Computed values

r2SCAN+rVV10 with HSE06 band edges predicts that a substitutional Se impurity at the S site (Se(S)) in BiS2 (C2/m, monoclinic) (site 4i at 0.46 0 0.05, in the growth that favours it most) (remark: further charges may be stable) has a formation energy with Fermi level at valence band top (charge +2) of -0.34 eV, a formation energy with Fermi level at valence band top (charge 0) of 0.01 eV and a formation energy with Fermi level at valence band top (charge -2) of 2.79 eV. DFT-r2SCAN predicts that the (001) surface of K2PdS2 (Immm) (ending in K over PdS2) has an outer atoms move out from slab middle (K) of -0.27 Å.